Calculated properties

LiAuS2 in C2/c by HSE06@PBE → theoretical energy gap 1.17 eV